With DFT (PBEsol), we obtain for a Bi-for-Ta substitution (Bi_Ta) in Ta2WVS8 in P-6m2, No. 187 (sublattice concentration 1/6) a DOS near EF (about ±0.4 eV) of 0.408 states/eV per atom, a spin polarization near the Fermi level of -8.92 % and a largest local spin magnetic moment μ_spin of 0.964 μB.

With AM05, we obtain for Ti substituting for Hf (12-fold site) in Hf3Ni7 in P-1 (16.7% Ti) a DOS near EF (about ±0.4 eV) of 0.714 states/eV per atom.

With r2SCAN meta-GGA, we obtain for a neutral Zr vacancy (V_Zr) (site 3 of 3) in Zr3S4Te2 in P3m1, No. 156 (36-site supercell) (remark: doubtful: the cell, or its vacuum, may be too small for this result) a DOS near EF (about ±0.4 eV) of 0.221 states/eV per atom.

Calculations on a Ni-for-W substitution (Ni_W) in D019 WIr3 (sublattice concentration 1/6) with HSE06 hybrid DFT yield a DOS near EF (about ±0.4 eV) of 0.319 states/eV per atom, a spin polarization near the Fermi level of -0.29 %, a total spin magnetic moment of the cell of 1.995 μB and a largest local spin magnetic moment μ_spin of 1.522 μB.

With DFT (PBEsol), we obtain for a neutral Ba vacancy (19-fold site) in Ba2PdAuAl4 in Amm2 (32-atom cell) a DOS near EF (about ±0.4 eV) of 0.512 states/eV per atom.

Calculations on Nb12Al13Co in Cm, No. 8 (short dopant–dopant distance) with BEEF-vdW yield a DOS near EF (about ±0.4 eV) of 0.609 states/eV per atom.

With r2SCAN meta-GGA, we obtain for a Zn-for-Pt substitution (Zn_Pt) in CaPtGe in Imm2, No. 44 (sublattice concentration 1/8) a DOS near EF (about ±0.4 eV) of 0.285 states/eV per atom.

With r2SCAN meta-GGA, we obtain for Mg4YPt5 in P4/mmm a DOS near EF (about ±0.4 eV) of 0.293 states/eV per atom.

With r²SCAN+SOC, we obtain for VZn2Ga in P4/mmm a DOS near EF (about ±0.4 eV) of 0.321 states/eV per atom.

Calculations on Pt7Cu in Fm-3m with rMS-RPBEl yield a DOS near EF (about ±0.4 eV) of 1.170 states/eV per atom.

Calculations on a Ga-for-Si substitution (Ga_Si) (6-fold site) in Ti2MoC2Si in P3m1, No. 156 (sublattice concentration 1/8) with r2SCAN meta-GGA yield a DOS near EF (about ±0.4 eV) of 0.379 states/eV per atom.

With DFT (PBEsol), we obtain for neutral Al on the Mn site (Al_Mn) (site 2 of 2) in Mn4CuAl5 in P4/mmm, No. 123 (40-site supercell) a DOS near EF (about ±0.4 eV) of 0.552 states/eV per atom, a spin polarization near the Fermi level of -32.62 %, a total spin magnetic moment of the cell of 31.47 μB and a largest local spin magnetic moment μ_spin of 2.227 μB.

Calculations on Zr2N2Te in P-3m1, No. 164 with rev-vdW-DF2 yield a DOS near EF (about ±0.4 eV) of 0.128 states/eV per atom.

With rMS-RPBEl, we obtain for Ta2Se in P4/nmm, No. 129 a DOS near EF (about ±0.4 eV) of 0.579 states/eV per atom.

With DFT-LDA, we obtain for a Mn-for-Mg substitution (Mn_Mg) in spinel Mg2VO4 (sublattice concentration 1/8) a DOS near EF (about ±0.4 eV) of 0.357 states/eV per atom, a spin polarization near the Fermi level of 92.69 %, a total spin magnetic moment of the cell of 8.996 μB and a largest local spin magnetic moment μ_spin of 4.324 μB.

With DFT-LDA, we obtain for a Ni-for-Rh substitution (Ni_Rh) in MnRhSi in Pnma, No. 62 (x_Ni = 12.5%) a DOS near EF (about ±0.4 eV) of 0.638 states/eV per atom, a spin polarization near the Fermi level of -25.11 %, a total spin magnetic moment of the cell of 24.88 μB and a largest local spin magnetic moment μ_spin of 3.187 μB.

With DFT (PBEsol), we obtain for an Ag-for-Pt substitution (Ag_Pt) in Ca3PtZn3 in P-1, No. 2 (sublattice concentration 1/4) a DOS near EF (about ±0.4 eV) of 0.618 states/eV per atom.

With r2SCAN meta-GGA, we obtain for the (110) surface of PtGe2 in Pnnm (12.7 Å film) a DOS near EF (about ±0.4 eV) of 0.318 states/eV per atom.

Calculations on neutral Zn on the Ni site (Zn_Ni) in ScNi4Zn in F-43m, No. 216 (24-site supercell) with mBEEF yield a DOS near EF (about ±0.4 eV) of 0.633 states/eV per atom.

Calculations on Ge substituting for Al (next to 6 Al, 4 Ni and 4 Ru) in RuRhNiAl3 in P4mm (1 in 12) with HSE06 hybrid DFT yield a DOS near EF (about ±0.4 eV) of 0.184 states/eV per atom.

With r²SCAN+rVV10, we obtain for Ni substituting for Pt (site 3 of 4) in Pt9Pd2Au in P4/mmm (1 in 36) a DOS near EF (about ±0.4 eV) of 1.307 states/eV per atom, a spin polarization near the Fermi level of -10.40 % and a largest local spin magnetic moment μ_spin of 1.141 μB.

Calculations on Ba substituting for Ca in CaNi3Al2 in P6/mmm (1 in 6) with rev-vdW-DF2 yield a DOS near EF (about ±0.4 eV) of 0.455 states/eV per atom.

Calculations on ordered W0.875Mo0.125 in R-3m, No. 166 with vdW-DF3-opt1 yield a DOS near EF (about ±0.4 eV) of 0.572 states/eV per atom.

Calculations on a Mo-for-Ir substitution (Mo_Ir) in L12 NbIr3 (sublattice concentration 1/24) with DFT (PBEsol) yield a DOS near EF (about ±0.4 eV) of 0.482 states/eV per atom.

Calculations on ZrAu in P4/mmm, No. 123 with r²SCAN+SOC yield a DOS near EF (about ±0.4 eV) of 0.953 states/eV per atom.

Calculations on Hf5ZrGa2O2 in Amm2, No. 38 with r2SCAN meta-GGA yield a DOS near EF (about ±0.4 eV) of 0.481 states/eV per atom and a mixing enthalpy with respect to Cmcm Zr3GaO and Cmcm Hf3GaO of 2.638 meV per atom.

Calculations on neutral Pt on the Ni site (Pt_Ni) (site 2 of 3) in Ru3PtNi3Ge4 in P3m1, No. 156 (33-site supercell) with HSE12s yield a DOS near EF (about ±0.4 eV) of 0.490 states/eV per atom.

With rVV10, we obtain for a Fe-for-Sb substitution (Fe_Sb) (3-fold site) in Sb2AsS2 in C2/m, No. 12 (sublattice concentration 1/12) (remark: doubtful: the average over energy may be far from the value at the Fermi level itself, and can even change the other way) a DOS near EF (about ±0.4 eV) of 0.164 states/eV per atom and a spin polarization near the Fermi level of -18.47 %.

With DFT (PBEsol), we obtain for Fe6GeGa in P-6m2 a DOS near EF (about ±0.4 eV) of 0.792 states/eV per atom, a spin polarization near the Fermi level of -11.65 % and a largest local spin magnetic moment μ_spin of 2.162 μB.

Calculations on HfV6Sn6 in P6/mmm, No. 191 with r2SCAN meta-GGA yield a DOS near EF (about ±0.4 eV) of 0.578 states/eV per atom.

Calculations on a Ti-for-Nb substitution (Ti_Nb) (next to 4 Nb and 12 V) in Nb3V8Mo in P3m1, No. 156 (sublattice concentration 1/9) with r2SCAN meta-GGA yield a DOS near EF (about ±0.4 eV) of 0.891 states/eV per atom.

Calculations on a neutral Ga vacancy (site 3 of 3) in Ba2In3Ga4Sn in P-4m2 (30-atom cell) with r²SCAN+D3(BJ)-ATM+SOC yield a DOS near EF (about ±0.4 eV) of 0.338 states/eV per atom.